{"formula": "thermal ALD of CuAl2 on Al-terminated θ-CuAl2(001) from [Cu(Me-amd)]2, then Al(N(CH3)2)3, then H2", "case": "doses: 10 Pa for 2 s then 100 Pa for 10 s then 100 Pa for 10 s, with 5 s purges, Me-amd: N,N'-dimethylacetamidinate", "xc": "a mean-field microkinetic model on RPBE//rev-vdW-DF2 (worse than guessing on published processes)", "remark": "this model missed its lab check; growth from the precursor alone may be false; the precursor already loosens a ligand as it lands; the model has no sink for the precursor's carbon, so any that stays limits growth; saturation is unsure, as dense layers rebuild the surface; unlimited, CVD-like growth from an endless supply of gas, off the film's composition, with solid C favoured", "net growth per cycle of aluminum at a deposition temperature of 400 °C [atoms/nm²]": 0.00, "net growth per cycle of copper at a deposition temperature of 400 °C [atoms/nm²]": 1500}
{"formula": "thermally activated ALD of CoAl by successive exposure of the mixed aluminum/cobalt-terminated CoAl(110) surface to Co(CH2CHCH2)(CO)3, Al(N(CH3)2)3 and H2", "case": "doses: 10 Pa for 2 s then 100 Pa for 10 s then 100 Pa for 10 s, with 5 s purges", "xc": "a mean-field microkinetic model on RPBE//rev-vdW-DF2 (worse than guessing on published processes)", "remark": "this model missed its lab check; growth from the precursor alone may be false; the model has no sink for the precursor's carbon, so any that stays limits growth; no growth of CoAl, with solid AlN favoured; that may be false, as this functional puts deposition too far uphill", "net growth per cycle of aluminum at a deposition temperature of 100 °C [atoms/nm²]": 0.00, "net growth per cycle of cobalt at a deposition temperature of 100 °C [atoms/nm²]": 0.00, "net growth per cycle of aluminum at a deposition temperature of 200 °C [atoms/nm²]": 0.00, "net growth per cycle of cobalt at a deposition temperature of 200 °C [atoms/nm²]": 0.00, "net growth per cycle of aluminum at a deposition temperature of 300 °C [atoms/nm²]": 0.00, "net growth per cycle of cobalt at a deposition temperature of 300 °C [atoms/nm²]": 0.00}
{"formula": "RuCl4/Al(C2H5)3 thermal ALD of RuAl (RuCl4 dosed first) on Al-terminated RuAl(100)", "case": "doses: 10 Pa for 2 s then 100 Pa for 10 s, with 5 s purges", "xc": "a mean-field microkinetic model on r2SCAN+rVV10//rev-vdW-DF2 (worse than guessing on published processes)", "remark": "this model missed its lab check; growth from the precursor alone may be false; the precursor may be bound too weakly, as this method favours another spin; the cycles deposit an excess of the co-reactant's metal, off the film's composition; the amount may depend on the film's assumed reach; the co-reactant alone keeps depositing its own metal; the outcome rests on a by-product's vapour pressure, which is very unsure", "net growth per cycle of aluminum at a deposition temperature of 400 °C [atoms/nm²]": 86000, "net growth per cycle of ruthenium at a deposition temperature of 400 °C [atoms/nm²]": 10}
{"formula": "thermal ALD of IrAl on Al/Ir-terminated IrAl(110) from Ir(C2H4)2Cp, then Al(C2H5)3", "case": "doses: 10 Pa for 2 s then 100 Pa for 10 s, with 5 s purges", "xc": "a mean-field microkinetic model on r2SCAN+rVV10//rev-vdW-DF2 (worse than guessing on published processes)", "remark": "this model missed its lab check; the model has no sink for the precursor's carbon, so any that stays limits growth; no growth of IrAl, with solid C favoured; that may be false, as this functional puts deposition too far uphill; not yet steady", "net growth per cycle of aluminum at a deposition temperature of 100 °C [atoms/nm²]": 0.00, "net growth per cycle of iridium at a deposition temperature of 100 °C [atoms/nm²]": 0.00}